Formula, Symmetry, Method, G [GPa], Modulus of elasticity [GPa], observed
Ba3HfO5, P4/mmm, DFT (r2SCAN), 56, 142, -
Co₃NiAlSi₃, "P1, no. 1", DFT (r2SCAN), 124, 313, -
1T'-TaTe₂, -, r²SCAN+D4, 24, 59, -
EuIn₂Ga₈HfF₃₆, "C2, no. 5", DFT (r2SCAN), 29, 64, -
NbW₂O₈, "P2₁2₁2₁, no. 19", r²SCAN+U, 58, 155, -
Ba2Bi, I4/mmm, DFT-PBEsol, 14, 36, -
MgSe, Pa-3, r²SCAN+rVV10, 21, 54, -
Ba4IrO6, R-3c, DFT (r2SCAN), 38, 99, -
Ca₆GeO₈, "Fm3̄m, no. 225", DFT (r2SCAN), 76, 186, -
Rb3NaSrCl6, R-3c, r²SCAN+rVV10, 10, 26, -
monoclinic Y₂O₃, "C2/m, no. 12", r²SCAN+rVV10, 71, 185, "Y2O3 (Ia-3): Young's modulus = 172 GPa (ceramic, 298 K); Y2O3 (cubic, Ia-3): shear modulus = 66.3 GPa"
ZnAl4As4Te, I-4, DFT (r2SCAN), 39, 98, -
Ti₂GaAl₄Si, "Cmmm, no. 65", DFT-PBEsol, 97, 228, -
In₂SeS₂, "R3̄m, no. 166", DFT (r2SCAN), 17, 43, -
SiB₅CP₅, "P3m1, no. 156", r²SCAN+rVV10, 174, 393, -
Ni₈Si, "I4/mmm, no. 139", DFT (r2SCAN), 99, 259, -